{"compound": "LaNaSn3Te5", "space_group": "R3m", "system": "temperature: 600, bands: hse06, carriers: electrons, doping: 19", "method": "AMSET without the carriers' screening of phonons (r2SCAN's bands fitted to HSE06's, with spin-orbit coupling)", "Seebeck coefficient calculated with AMSET at 600 K and an electron concentration of 10¹⁹ cm⁻³ [μV K⁻¹]": -410, "AMSET-calculated power factor (PF) at 600 K, maximised over electron concentration [μW/(cm K²)]": 11.0, "maximum n-type power factor along the best axis at 600 K (AMSET) [μW/(cm K²)]": 16.5, "AMSET n-type PF_best/PF_worst at 600 K and the optimal doping for the best axis": 141.5, "peak n-type ZT at 600 K with an assumed lattice thermal conductivity": 0.49}
{"compound": "ordered Cd0.5Zn0.5Sb", "space_group": "Pca21", "system": "temperature: 600, bands: hse06, carriers: electrons, doping: 19", "method": "AMSET without the carriers' screening of phonons (r2SCAN's bands fitted to HSE06's, with spin-orbit coupling)", "Seebeck coefficient calculated with AMSET at 600 K and an electron concentration of 10¹⁹ cm⁻³ [μV K⁻¹]": -318, "AMSET-calculated power factor (PF) at 600 K, maximised over electron concentration [μW/(cm K²)]": 49.6, "maximum n-type power factor along the best axis at 600 K (AMSET) [μW/(cm K²)]": 60.6, "AMSET n-type PF_best/PF_worst at 600 K and the optimal doping for the best axis": 1.5, "peak n-type ZT at 600 K with an assumed lattice thermal conductivity": 1.53}
{"compound": "zinc blende AsGa", "space_group": "F-43m", "method": "AMSET without the carriers' screening of phonons (r2SCAN's bands fitted to HSE06's, with spin-orbit coupling)", "Seebeck coefficient calculated with AMSET at 600 K and an electron concentration of 10¹⁹ cm⁻³ [μV K⁻¹]": -109, "inverse electron lifetime due to polar phonons in the impurity-free crystal at 600 K [per ps]": 10.8, "fraction of electron scattering due to polar phonons in the pure crystal at 600 K [%]": 88}
{"compound": "Ba2N2Zn", "space_group": "I4/mmm", "system": "temperature: 600, bands: hse06, carriers: electrons, doping: 19", "method": "AMSET without the carriers' screening of phonons (r2SCAN's bands fitted to HSE06's, with spin-orbit coupling)", "Seebeck coefficient calculated with AMSET at 600 K and an electron concentration of 10¹⁹ cm⁻³ [μV K⁻¹]": -397, "AMSET-calculated power factor (PF) at 600 K, maximised over electron concentration [μW/(cm K²)]": 6.6, "maximum n-type power factor along the best axis at 600 K (AMSET) [μW/(cm K²)]": 11.5, "AMSET n-type PF_best/PF_worst at 600 K and the optimal doping for the best axis": 2.8, "peak n-type ZT at 600 K with an assumed lattice thermal conductivity": 0.28}
{"compound": "In7KS14Tl6", "space_group": "R-3", "system": "temperature: 600, bands: hse06, carriers: electrons, doping: 19", "method": "AMSET without the carriers' screening of phonons (r2SCAN's bands fitted to HSE06's, with spin-orbit coupling)", "Seebeck coefficient calculated with AMSET at 600 K and an electron concentration of 10¹⁹ cm⁻³ [μV K⁻¹]": -373, "AMSET-calculated power factor (PF) at 600 K, maximised over electron concentration [μW/(cm K²)]": 9.9, "maximum n-type power factor along the best axis at 600 K (AMSET) [μW/(cm K²)]": 12.2, "AMSET n-type PF_best/PF_worst at 600 K and the optimal doping for the best axis": 1.4, "peak n-type ZT at 600 K with an assumed lattice thermal conductivity": 0.47}
{"compound": "AlP3Si", "space_group": "Pnma", "system": "temperature: 600, bands: hse06, carriers: electrons, doping: 19", "method": "AMSET without the carriers' screening of phonons (r2SCAN's bands fitted to HSE06's, with spin-orbit coupling)", "Seebeck coefficient calculated with AMSET at 600 K and an electron concentration of 10¹⁹ cm⁻³ [μV K⁻¹]": -291, "AMSET-calculated power factor (PF) at 600 K, maximised over electron concentration [μW/(cm K²)]": 21.5, "maximum n-type power factor along the best axis at 600 K (AMSET) [μW/(cm K²)]": 32.1, "AMSET n-type PF_best/PF_worst at 600 K and the optimal doping for the best axis": 2.2, "peak n-type ZT at 600 K with an assumed lattice thermal conductivity": 0.75}
{"compound": "BaC2Ni", "space_group": "P41", "system": "temperature: 600, bands: hse06, carriers: electrons, doping: 19", "method": "AMSET without the carriers' screening of phonons (r2SCAN's bands fitted to HSE06's, with spin-orbit coupling)", "Seebeck coefficient calculated with AMSET at 600 K and an electron concentration of 10¹⁹ cm⁻³ [μV K⁻¹]": -449, "AMSET-calculated power factor (PF) at 600 K, maximised over electron concentration [μW/(cm K²)]": 11.2, "maximum n-type power factor along the best axis at 600 K (AMSET) [μW/(cm K²)]": 13.4, "AMSET n-type PF_best/PF_worst at 600 K and the optimal doping for the best axis": 1.8, "peak n-type ZT at 600 K with an assumed lattice thermal conductivity": 0.52}
{"compound": "As2SeTe2", "space_group": "P21/c", "system": "temperature: 600, bands: hse06, carriers: electrons, doping: 19", "method": "AMSET without the carriers' screening of phonons (r2SCAN's bands fitted to HSE06's, with spin-orbit coupling)", "Seebeck coefficient calculated with AMSET at 600 K and an electron concentration of 10¹⁹ cm⁻³ [μV K⁻¹]": -416, "AMSET-calculated power factor (PF) at 600 K, maximised over electron concentration [μW/(cm K²)]": 17.7, "maximum n-type power factor along the best axis at 600 K (AMSET) [μW/(cm K²)]": 28.1, "AMSET n-type PF_best/PF_worst at 600 K and the optimal doping for the best axis": 2.2, "peak n-type ZT at 600 K with an assumed lattice thermal conductivity": 0.70}
{"compound": "Al2KNaSb8", "space_group": "Pmn21", "system": "temperature: 600, carriers: electrons, doping: 19", "method": "AMSET, without screening, in r2SCAN with spin-orbit coupling", "Seebeck coefficient calculated with AMSET at 600 K and an electron concentration of 10¹⁹ cm⁻³ [μV K⁻¹]": -327}
{"compound": "GeSbTe", "space_group": "Pnna", "system": "temperature: 600, bands: hse06, carriers: electrons, doping: 19", "method": "AMSET without the carriers' screening of phonons (r2SCAN's bands fitted to HSE06's, with spin-orbit coupling)", "Seebeck coefficient calculated with AMSET at 600 K and an electron concentration of 10¹⁹ cm⁻³ [μV K⁻¹]": -229, "AMSET-calculated power factor (PF) at 600 K, maximised over electron concentration [μW/(cm K²)]": 10.1, "maximum n-type power factor along the best axis at 600 K (AMSET) [μW/(cm K²)]": 14.5, "AMSET n-type PF_best/PF_worst at 600 K and the optimal doping for the best axis": 2.2, "peak n-type ZT at 600 K with an assumed lattice thermal conductivity": 0.45}
{"compound": "ordered KAs0.5P0.5", "space_group": "P212121", "system": "temperature: 600, bands: hse06, carriers: electrons, doping: 19", "method": "AMSET without the carriers' screening of phonons (r2SCAN's bands fitted to HSE06's, with spin-orbit coupling)", "Seebeck coefficient calculated with AMSET at 600 K and an electron concentration of 10¹⁹ cm⁻³ [μV K⁻¹]": -355, "AMSET-calculated power factor (PF) at 600 K, maximised over electron concentration [μW/(cm K²)]": 3.5, "maximum n-type power factor along the best axis at 600 K (AMSET) [μW/(cm K²)]": 8.7, "AMSET n-type PF_best/PF_worst at 600 K and the optimal doping for the best axis": 24.5, "peak n-type ZT at 600 K with an assumed lattice thermal conductivity": 0.18}
{"compound": "NaGaTe3", "space_group": "Pnma", "system": "temperature: 600, bands: hse06, carriers: electrons, doping: 19", "method": "AMSET without the carriers' screening of phonons (r2SCAN's bands fitted to HSE06's, with spin-orbit coupling)", "Seebeck coefficient calculated with AMSET at 600 K and an electron concentration of 10¹⁹ cm⁻³ [μV K⁻¹]": -358, "AMSET-calculated power factor (PF) at 600 K, maximised over electron concentration [μW/(cm K²)]": 8.4, "maximum n-type power factor along the best axis at 600 K (AMSET) [μW/(cm K²)]": 18.1, "AMSET n-type PF_best/PF_worst at 600 K and the optimal doping for the best axis": 19.9, "peak n-type ZT at 600 K with an assumed lattice thermal conductivity": 0.40}
{"compound": "NaRbSb2Sn2", "space_group": "P3m1", "system": "temperature: 600, bands: hse06, carriers: electrons, doping: 19", "method": "AMSET without the carriers' screening of phonons (r2SCAN's bands fitted to HSE06's, with spin-orbit coupling)", "Seebeck coefficient calculated with AMSET at 600 K and an electron concentration of 10¹⁹ cm⁻³ [μV K⁻¹]": -358, "AMSET-calculated power factor (PF) at 600 K, maximised over electron concentration [μW/(cm K²)]": 39.8, "maximum n-type power factor along the best axis at 600 K (AMSET) [μW/(cm K²)]": 49.2, "AMSET n-type PF_best/PF_worst at 600 K and the optimal doping for the best axis": 2.3, "peak n-type ZT at 600 K with an assumed lattice thermal conductivity": 1.26}
{"compound": "ScGe2SbTe6", "space_group": "R3", "system": "temperature: 600, bands: hse06, carriers: electrons, doping: 19", "method": "AMSET without the carriers' screening of phonons (r2SCAN's bands fitted to HSE06's, with spin-orbit coupling)", "Seebeck coefficient calculated with AMSET at 600 K and an electron concentration of 10¹⁹ cm⁻³ [μV K⁻¹]": -487, "AMSET-calculated power factor (PF) at 600 K, maximised over electron concentration [μW/(cm K²)]": 19.9, "maximum n-type power factor along the best axis at 600 K (AMSET) [μW/(cm K²)]": 28.8, "AMSET n-type PF_best/PF_worst at 600 K and the optimal doping for the best axis": 13.2, "peak n-type ZT at 600 K with an assumed lattice thermal conductivity": 0.76}
{"compound": "LiSrBi", "space_group": "Pnma", "system": "temperature: 600, bands: hse06, carriers: electrons, doping: 19", "method": "AMSET without the carriers' screening of phonons (r2SCAN's bands fitted to HSE06's, with spin-orbit coupling)", "Seebeck coefficient calculated with AMSET at 600 K and an electron concentration of 10¹⁹ cm⁻³ [μV K⁻¹]": -381, "AMSET-calculated power factor (PF) at 600 K, maximised over electron concentration [μW/(cm K²)]": 15.6, "maximum n-type power factor along the best axis at 600 K (AMSET) [μW/(cm K²)]": 21.7, "AMSET n-type PF_best/PF_worst at 600 K and the optimal doping for the best axis": 2.6, "peak n-type ZT at 600 K with an assumed lattice thermal conductivity": 0.58}
{"compound": "IrRhS3", "space_group": "R-3", "system": "temperature: 600, carriers: electrons, doping: 19", "method": "AMSET, without screening, in r2SCAN with spin-orbit coupling", "Seebeck coefficient calculated with AMSET at 600 K and an electron concentration of 10¹⁹ cm⁻³ [μV K⁻¹]": -617}
{"compound": "TiPdPb", "space_group": "F-43m", "system": "temperature: 600, bands: hse06, carriers: electrons, doping: 19", "method": "AMSET without the carriers' screening of phonons (r2SCAN's bands fitted to HSE06's, with spin-orbit coupling)", "Seebeck coefficient calculated with AMSET at 600 K and an electron concentration of 10¹⁹ cm⁻³ [μV K⁻¹]": -464, "AMSET-calculated power factor (PF) at 600 K, maximised over electron concentration [μW/(cm K²)]": 73.1, "maximum n-type power factor along the best axis at 600 K (AMSET) [μW/(cm K²)]": 73.1, "AMSET n-type PF_best/PF_worst at 600 K and the optimal doping for the best axis": 1.0, "peak n-type ZT at 600 K with an assumed lattice thermal conductivity": 1.84}
{"compound": "HgSe2", "space_group": "P3121", "system": "temperature: 600, bands: hse06, carriers: electrons, doping: 19", "method": "AMSET without the carriers' screening of phonons (r2SCAN's bands fitted to HSE06's, with spin-orbit coupling)", "Seebeck coefficient calculated with AMSET at 600 K and an electron concentration of 10¹⁹ cm⁻³ [μV K⁻¹]": -488, "AMSET-calculated power factor (PF) at 600 K, maximised over electron concentration [μW/(cm K²)]": 15.0, "maximum n-type power factor along the best axis at 600 K (AMSET) [μW/(cm K²)]": 17.9, "AMSET n-type PF_best/PF_worst at 600 K and the optimal doping for the best axis": 1.9, "peak n-type ZT at 600 K with an assumed lattice thermal conductivity": 0.64}
{"compound": "AsMg3Sb", "space_group": "P3m1", "system": "temperature: 600, bands: hse06, carriers: electrons, doping: 19", "method": "AMSET without the carriers' screening of phonons (r2SCAN's bands fitted to HSE06's, with spin-orbit coupling)", "Seebeck coefficient calculated with AMSET at 600 K and an electron concentration of 10¹⁹ cm⁻³ [μV K⁻¹]": -376, "AMSET-calculated power factor (PF) at 600 K, maximised over electron concentration [μW/(cm K²)]": 29.9, "maximum n-type power factor along the best axis at 600 K (AMSET) [μW/(cm K²)]": 35.9, "AMSET n-type PF_best/PF_worst at 600 K and the optimal doping for the best axis": 2.1, "peak n-type ZT at 600 K with an assumed lattice thermal conductivity": 0.92}
{"compound": "emplectite (BiCuS2)", "system": "temperature: 600, bands: hse06, carriers: electrons, doping: 19", "method": "AMSET without the carriers' screening of phonons (r2SCAN's bands fitted to HSE06's, with spin-orbit coupling)", "Seebeck coefficient calculated with AMSET at 600 K and an electron concentration of 10¹⁹ cm⁻³ [μV K⁻¹]": -477, "AMSET-calculated power factor (PF) at 600 K, maximised over electron concentration [μW/(cm K²)]": 24.4, "maximum n-type power factor along the best axis at 600 K (AMSET) [μW/(cm K²)]": 55.3, "AMSET n-type PF_best/PF_worst at 600 K and the optimal doping for the best axis": 15.5, "peak n-type ZT at 600 K with an assumed lattice thermal conductivity": 0.72}
{"compound": "Ga12P6Rb4Sb4Zn", "space_group": "I-43m", "system": "temperature: 600, bands: hse06, carriers: electrons, doping: 19", "method": "AMSET without the carriers' screening of phonons (r2SCAN's bands fitted to HSE06's, with spin-orbit coupling)", "Seebeck coefficient calculated with AMSET at 600 K and an electron concentration of 10¹⁹ cm⁻³ [μV K⁻¹]": -369, "AMSET-calculated power factor (PF) at 600 K, maximised over electron concentration [μW/(cm K²)]": 48.2, "maximum n-type power factor along the best axis at 600 K (AMSET) [μW/(cm K²)]": 48.2, "AMSET n-type PF_best/PF_worst at 600 K and the optimal doping for the best axis": 1.0, "peak n-type ZT at 600 K with an assumed lattice thermal conductivity": 1.51}
{"compound": "AgBaScTe3", "space_group": "Pnma", "system": "temperature: 600, bands: hse06, carriers: electrons, doping: 19", "method": "AMSET without the carriers' screening of phonons (r2SCAN's bands fitted to HSE06's, with spin-orbit coupling)", "Seebeck coefficient calculated with AMSET at 600 K and an electron concentration of 10¹⁹ cm⁻³ [μV K⁻¹]": -358, "AMSET-calculated power factor (PF) at 600 K, maximised over electron concentration [μW/(cm K²)]": 4.2, "maximum n-type power factor along the best axis at 600 K (AMSET) [μW/(cm K²)]": 12.2, "AMSET n-type PF_best/PF_worst at 600 K and the optimal doping for the best axis": 54.6, "peak n-type ZT at 600 K with an assumed lattice thermal conductivity": 0.22}
{"compound": "Pb2Ce2N2Se3", "space_group": "R-3m", "system": "temperature: 600, bands: hse06, carriers: electrons, doping: 19", "method": "AMSET without the carriers' screening of phonons (r2SCAN's bands fitted to HSE06's, with spin-orbit coupling)", "Seebeck coefficient calculated with AMSET at 600 K and an electron concentration of 10¹⁹ cm⁻³ [μV K⁻¹]": -687, "AMSET-calculated power factor (PF) at 600 K, maximised over electron concentration [μW/(cm K²)]": 1.1, "maximum n-type power factor along the best axis at 600 K (AMSET) [μW/(cm K²)]": 1.5, "AMSET n-type PF_best/PF_worst at 600 K and the optimal doping for the best axis": 5.6, "peak n-type ZT at 600 K with an assumed lattice thermal conductivity": 0.06}
{"compound": "Bi2Li6SrTe", "space_group": "R3m", "system": "temperature: 600, bands: hse06, carriers: electrons, doping: 19", "method": "AMSET without the carriers' screening of phonons (r2SCAN's bands fitted to HSE06's, with spin-orbit coupling)", "Seebeck coefficient calculated with AMSET at 600 K and an electron concentration of 10¹⁹ cm⁻³ [μV K⁻¹]": -449, "AMSET-calculated power factor (PF) at 600 K, maximised over electron concentration [μW/(cm K²)]": 18.2, "maximum n-type power factor along the best axis at 600 K (AMSET) [μW/(cm K²)]": 26.2, "AMSET n-type PF_best/PF_worst at 600 K and the optimal doping for the best axis": 12.3, "peak n-type ZT at 600 K with an assumed lattice thermal conductivity": 0.69}